Simulation summary

Calculations on monoclinic ordered WS₁.₂₅Se₀.₇₅ (Cm, no. 8) (Cm-type order, 40% pairs of dissimilar atoms) with GGA-PBE (remark: doubtful: it includes the strain energy of another functional's geometry) yield a relative energy taking the Cm atomic ordering with 35% unlike-species pairs as zero of -3.494 meV atom⁻¹.